Computed values

rutile-phase TiO2 in which, per 12 formula units, V occupies 4 of the Ti sites and 1 Ti site is left empty (lowest arrangement found, stress-free, space group P1) was studied in r²SCAN+rVV10 (remark: not checked against measurements; another form of the cell is lower in this method), where its O character of the VBM equals 0.97, its fraction of V character at the bottom of the conduction band equals 0.62, its fraction of Ti character at the bottom of the conduction band equals 0.25 and its fraction of O character at the bottom of the conduction band equals 0.13.
a (110)-stacked superlattice of MgO and ZnO, both in the sodium chloride structure (1 and 1 cation planes in turn, stress-free, space group P4/mmm) was studied in r²SCAN+rVV10 (remark: not checked against measurements), where its O character of the VBM equals 0.68, its Zn character of the VBM equals 0.32, its fraction of Zn character at the bottom of the conduction band equals 0.60, its fraction of O character at the bottom of the conduction band equals 0.35 and its fraction of Mg character at the bottom of the conduction band equals 0.05.